First-principles data

[r2SCAN ΔSCF on r2SCAN+rVV10 geometries] α-quartz SiO2(10-10) with 7.6 vicinal silanols per nm², C atom (in C5H16NSi, which has no bond to the surface; bonded to 3 H and Si; C-Si 1.85 Å; one of 2 alike) of reacted SiMe3(NMe2) (turned into C5H16NSi (with H from the slab, with no bond to the surface)), coverage 0.76 per nm² (remark: its lab check passed, but had no case like this; other products may be lower): core-level C 1s binding energy (from the vacuum level of the adsorbate-free surface, calibrated to one measured line) = 290.43 eV
[HSE06 ΔSCF on r2SCAN+rVV10 geometries] clean amorphous Al2O3 surface, C atom (in C2H5; bonded to 2 H and C, and to Al of the surface) of reacted ZnEt2 (split into C2H5Zn (on O) and C2H5 (on Al)), coverage 0.90 per nm² (remark: its lab check passed, but had no case like this; one small patch, and a learned potential made the glass; other products may be lower): core-level C 1s binding energy (from the vacuum level of the adsorbate-free surface, calibrated to one measured line) = 289.03 eV
[HSE06 ΔSCF on r2SCAN+rVV10 geometries] hydroxylated (001) surface of monoclinic HfO2 with 7.6 bridging OH groups per nm², C atom (bonded to H and 2 C; one of 3 alike) of intact adsorbed pyridine, coverage 0.95 per nm² (remark: its lab check passed, but had no case like this): core-level C 1s binding energy (from the vacuum level of the adsorbate-free surface, calibrated to one measured line) = 290.78 eV
[PBEsol ΔSCF on r2SCAN+rVV10 geometries] clean TiN(100) surface, C atom (bonded to 3 H and B) of intact adsorbed BMe3, coverage 0.86 per nm² (remark: its lab check passed, but had no case like this; the hole is probably overscreened in this small cell): core-level C 1s binding energy (from the Fermi level, calibrated to one measured line) = 284.63 eV
[r2SCAN ΔSCF on r2SCAN+rVV10 geometries] bare Co(0001), C atom (bonded to 3 H and C) of intact adsorbed Pt(MeCp)Me3, coverage 1.19 per nm² (remark: its lab check passed, but had no case like this; at best metastable, as a reacted form is lower): core-level C 1s binding energy (from the Fermi level, calibrated to one measured line) = 285.18 eV
[PBEsol ΔSCF on r2SCAN+rVV10 geometries] anatase TiO2(001) hydroxylated to 4.7 terminal OH groups/nm², C atom (bonded to 2 H and 2 C; one of 2 alike) of intact adsorbed butanal, coverage 0.78 per nm² (remark: the real surface's full reconstruction is left out; at best metastable, as a reacted form is lower; a bond of the surface opens): core-level C 1s binding energy (from the vacuum level of the adsorbate-free surface, calibrated to one measured line) = 290.57 eV
[PBEsol ΔSCF on r2SCAN+rVV10 geometries] (0001) face of beta-Si3N4 bearing 6.0 NH2 and 6.0 NH species per square nanometre, C atom (in C4H13N2Si; bonded to 3 H and C; one of 3 alike) of the adsorbed product of the step N-SiH2(NHtBu)* + NH2 → N-SiH(NH2)(NHtBu)* + H (earlier: SiH2(NHtBu)2 binds at N-H and loses NHtBu as tBuNH2), coverage 0.67 per nm² (remark: its lab check passed, but had no case like this; the product may have lower forms): core-level C 1s binding energy (from the vacuum level of the adsorbate-free surface, calibrated to one measured line) = 289.10 eV
[r2SCAN ΔSCF on r2SCAN+rVV10 geometries] clean (010)-oriented NiSi surface (Pnma convention, b shorter than a and c), C atom (bonded to H and 2 C, and to Si of the surface) of intact adsorbed Ru(EtCp)2, coverage 0.44 per nm² (remark: its lab check passed, but had no case like this; the thin slab distorts; the surface is metastable, as it has a lower form; partly dissociated, with a bond stretched by over 18%): core-level C 1s binding energy (from the Fermi level, calibrated to one measured line) = 284.19 eV